DFT results

ZrTa5Al3C3 (Cm)
functional: r2SCAN meta-GGA
mean distance from Zr to its 3 nearest neighbours: 2.277 Å
mean distance from Ta to its 3 nearest neighbours: 2.178 Å